Computed values

Pd2SrGe2 [No. 139], neutral Pd_Ge, pure-element reservoirs, 25-atom supercell
functional: PBE
energy of formation: 0.53 eV